Zr3Ge3N8 [R3] was studied in SevenNet-l3i5 (machine-learned potential) (remark: doubtful: it relaxed to a cell whose proportions differ from the given one's by over 8%), where its incompressibility equals 120 GPa. tetragonal SeI2 (selenium diiodide) [P42/mnm] was studied in MACE-MPA-0+D3(BJ) (machine-learned potential), where its incompressibility equals 13 GPa. monoclinic In2GaAl2Sb5 [Cm] was studied in PET-OMAD-S (machine-learned potential), where its incompressibility equals 46 GPa. cubic Au2Na [Fd-3m] was studied in PBEsol, where its incompressibility equals 87 GPa. monoclinic HfZr2N3 [C2/m] (ordered variant in C2/m) was studied in SevenNet-l3i5 (machine-learned potential), where its incompressibility equals 246 GPa. Within MACE-MPA-0 (machine-learned potential), tetragonal Mg2LiSc3In2 [P-4m2] is found to have an incompressibility of 50 GPa. Ni (nickel) was studied in PBEsol, where its incompressibility equals 227 GPa. In experiments on Ni (Fm-3m), the bulk modulus is 190 GPa (adiabatic). hexagonal VB2 (vanadium diboride) [P63/mmc] was studied in PBEsol, where its incompressibility equals 278 GPa. In the lab, VB2 (P6/mmm) shows a bulk modulus of 322 GPa. Within MACE-MPA-0 (machine-learned potential), α-quartz SiO2 [P3221] is found to have an incompressibility of 35 GPa. Measurements on it find a bulk modulus of 38 GPa (α-quartz). GeSSe [P3m1] was studied in SevenNet-l3i5+D3(BJ) (machine-learned potential), where its incompressibility equals 37 GPa. Within PBE, tetragonal Al3P2As [I-4m2] is found to have an incompressibility of 77 GPa. Within PET-OMat-S (machine-learned potential), rhombohedral SbFeNi2O6 [R3] is found to have an incompressibility of 163 GPa.